DFT results

r²SCAN run on HfPd2In (space group P4/mmm), +1.6% biaxial strain in the (001) plane, other dimensions held finished: density of states within about 0.2 eV of the Fermi energy = 0.480 states/eV per atom, ⟨vF⟩ = 4.203 10⁵ m/s, strain energy per atom = 8.578 meV per atom, mean in-plane normal stress in the tension-positive convention = 4.510 GPa
MS-PBEl run on Pd3In2Sn3 (space group R-3m), pressure: 10 GPa finished: density of states within about 0.2 eV of the Fermi energy = 0.354 states/eV per atom